Simulation summary

- Gd-doped tetragonal (P42/nmc) Hf0.5Zr0.5O2 with Gd on 6.25% of cation sites and compensating vacancies on 1.56% of O sites, clamped to the polar phase's (111) plane at -3% biaxial strain, in its own lowest orientation, one quasi-random Hf15Zr15Gd2O63 cell: LDA (remark: the same calculation in r2SCAN+rVV10 missed its lab check; the tetragonal cell is distorted, and is tetragonal only on average) mean static permittivity (at fixed strain) 32.9, static permittivity normal to the film (at fixed strain, with its fourfold axis at about 55° to the film's normal) 38.6, lowest principal static permittivity (at fixed strain) 20.2, middle principal static permittivity (at fixed strain) 34.5, highest principal static permittivity (at fixed strain) 43.9
- P42/nmc-phase HfO2 with 6.25% Mo cation substitution compensated by vacancies on 3.12% of the cation sites, stress-free, one quasi-random Hf29Mo2O64 cell: r²SCAN+rVV10 (remark: this method missed its lab check; the tetragonal cell is distorted, and is tetragonal only on average) mean static permittivity (at fixed strain) 37.5, lowest principal static permittivity (at fixed strain) 20.2, middle principal static permittivity (at fixed strain) 40.4, highest principal static permittivity (at fixed strain) 52.0
- polar orthorhombic ZrO2 whose cation sites are 6.25% Al and 3.12% Ge, with 1.56% of the O sites vacant to compensate, stress-free, one quasi-random Zr29Al2GeO63 cell: r²SCAN+rVV10 (remark: the polar phase is strongly distorted) mean static permittivity (at fixed strain) 31.0, static permittivity along the long axis a (at fixed strain) 20.1, static permittivity along b (at fixed strain) 29.3, static permittivity along the polar axis c (at fixed strain) 43.5
- tetragonal (P42/nmc) Hf0.5Zr0.5O2 with Al on 6.25% of the cation sites, Gd on 6.25% of the cation sites and compensating vacancies on 3.12% of the O sites, stress-free, one quasi-random Hf14Zr14Al2Gd2O62 cell: PBEsol (remark: the same calculation in r2SCAN+rVV10 missed its lab check; the tetragonal cell is distorted, and is tetragonal only on average) mean static permittivity (at fixed strain) 28.7, lowest principal static permittivity (at fixed strain) 25.4, middle principal static permittivity (at fixed strain) 28.2, highest principal static permittivity (at fixed strain) 32.5
- polar o-ZrO2 with 6.25% of the cations replaced by Ba and 3.12% of the O sites left vacant as compensation, (001) film at +2% biaxial strain, one quasi-random Zr30Ba2O62 cell: r2SCAN (remark: not checked against measurements) mean static permittivity (at fixed strain) 35.2, static permittivity normal to the film (at fixed strain) 45.1, mean optical permittivity 4.91, static permittivity along the long axis a (at fixed strain) 26.9, static permittivity along b (at fixed strain) 33.7, static permittivity along the polar axis c (at fixed strain) 45.1
- monoclinic (P21/c) HfO2 with Ti on 6.25% of the cation sites, clamped to the polar phase's (111) plane at -2% biaxial strain, in its own lowest orientation, one quasi-random Hf30Ti2O64 cell: r2SCAN (remark: not checked against measurements; the monoclinic phase is strongly distorted) mean static permittivity (at fixed strain) 21.5, static permittivity normal to the film (at fixed strain, with its long axis at about 55° to the film's normal, its twofold axis at about 55° to the film's normal and the normal within its acute angle) 20.1, mean optical permittivity 4.64, lowest principal static permittivity (at fixed strain) 15.2, middle principal static permittivity (at fixed strain) 21.3, highest principal static permittivity (at fixed strain) 28.0
- polar orthorhombic (Pca21) ZrO2 with Gd on 12.5% of the cation sites and Ta on 12.5% of the cation sites, stress-free, one quasi-random Zr24Gd4Ta4O64 cell: LDA mean static permittivity (at fixed strain) 25.9, static permittivity along the long axis a (at fixed strain) 22.1, static permittivity along b (at fixed strain) 28.4, static permittivity along the polar axis c (at fixed strain) 27.1
- (La, Nb) co-doped monoclinic HfO2 (P21/c) with 6.25% La and 6.25% Nb on the cation sites, clamped to the polar phase's (001) plane at -2% biaxial strain, in its own lowest orientation, one quasi-random Hf28La2Nb2O64 cell: r²SCAN+rVV10 (remark: not checked against measurements) mean static permittivity (at fixed strain) 18.5, static permittivity normal to the film (at fixed strain, with its long axis along the film's normal and its twofold axis in the film's plane) 15.7, mean optical permittivity 4.73, lowest principal static permittivity (at fixed strain) 15.3, middle principal static permittivity (at fixed strain) 19.4, highest principal static permittivity (at fixed strain) 20.7
- tetragonal Hf0.5Zr0.5O2 in P42/nmc with Ca at 3.12% of the cation sites, compensating O vacancies at 1.56% and non-compensating O vacancies at 3.12% of the O sites, stress-free, one quasi-random Zr16Hf15CaO61 cell: LDA (remark: the same calculation in r2SCAN+rVV10 missed its lab check; functionals disagree widely) mean static permittivity (at fixed strain) 48.4, lowest principal static permittivity (at fixed strain) 21.7, middle principal static permittivity (at fixed strain) 46.2, highest principal static permittivity (at fixed strain) 77.2
- SrHfO3 crystallized in a perovskite lattice, (110) film at +2% biaxial strain, space group Pnma, pseudocubic axes a ≤ b, single domain at 0 K and fixed strain: LDA (remark: not checked against measurements) mean static permittivity 32.4, static permittivity normal to the film 27.4, static permittivity along a 28.4, static permittivity along b 28.4, static permittivity along c 40.3
- anatase TiO2 with 1 Nd for Ti and 1 interstitial H in 8 formula units, lowest arrangement found, stress-free, space group P1, the ideal anatase cell's axes a ≤ b, single domain at 0 K and fixed strain: r²SCAN+rVV10 with PBEsol's Born charges and ε∞ (remark: this method missed its lab check; the cell is polar, so this may be a frozen ferroelectric's response) mean static permittivity 36.3, static permittivity along a 50.6, static permittivity along b 33.1, static permittivity along c 25.3
- tetragonal (P42/nmc) Hf0.5Zr0.5O2 with Al on 6.25% of the cation sites and compensating vacancies on 1.56% of the O sites, clamped to the polar phase's (111) plane at -1% biaxial strain, in its own lowest orientation, one quasi-random Hf15Zr15Al2O63 cell: PBEsol (remark: the same calculation in r2SCAN+rVV10 missed its lab check; the tetragonal cell is distorted, and is tetragonal only on average) mean static permittivity (at fixed strain) 38.6, static permittivity normal to the film (at fixed strain, with its fourfold axis at about 55° to the film's normal) 41.1, lowest principal static permittivity (at fixed strain) 20.7, middle principal static permittivity (at fixed strain) 46.3, highest principal static permittivity (at fixed strain) 48.8